wurtzite LiBr | DFT (PBEsol) | energy of formation -1.7 eV/atom; vs expt.: LiBr (NaCl type, Fm-3m): formation enthalpy = -83.9 kcal/mol (298 K)
hcp Fe | AM05 (remark: doubtful) | theoretical band gap 0.0 eV; vs expt.: Fe (Im-3m): band gap = 0 eV (a metal, no gap)
V3Co in Pm-3n | DFT (PBEsol) | density 7.270 g/cm³ | mean distance to the nearest neighbour 2.363 Å | lattice constant a 4.591 Å | mean distance from the Co site to its 12 nearest neighbours 2.566 Å; vs expt.: a = 4.675 Å (cubic)
Cs<sub>2</sub>CdS<sub>2</sub>O<sub>6</sub> in R-3m, #166, at a pressure of 1.5 GPa | DFT (PBEsol) | change in volume -4.051 %
GaAlPSb in P3m1, #156 | DFT (PBE) | energy of formation -0.2 eV/atom
HfTa<sub>4</sub>W<sub>2</sub>C<sub>7</sub> in R3m, #160, +1.5% biaxial strain parallel to (0001), zero out-of-plane strain | DFT (r2SCAN) | theoretical band gap 0.0 eV
K2Zn3P2Br2 in Ima2 | PET-MAD-S 1.6 (machine-learned potential) | volume 27 Å³/atom
LiMn<sub>4</sub>O<sub>8</sub> in R-3m, #166, +2% [0001] uniaxial strain, lateral dimensions fixed | DFT (PBEsol) | net moment 0.8 μB/atom
TaW2 in I4/mmm | WC | density of states within about 0.2 eV of the Fermi level 0.379 states/eV per atom | mean Fermi velocity 8.131 10⁵ m/s
CoAl in P63/mmc | DFT (PBEsol) | density of states within about 0.2 eV of the Fermi level 0.841 states/eV per atom | mean Fermi velocity 3.344 10⁵ m/s | spin polarisation near the Fermi level -42.41 % | largest spin moment on one atom 0.733 μB
Mn<sub>2</sub>Sb<sub>2</sub>Ga<sub>2</sub>O<sub>9</sub> in Pbam, #55 | PBE+U | largest spin moment on one atom 3.840 μB
BaSrF4 in P4/mmm | DFT (PBEsol) | lattice constant a 4.211 Å | lattice constant c 6.017 Å | density 4.682 g/cm³ | mean distance to the nearest neighbour 2.554 Å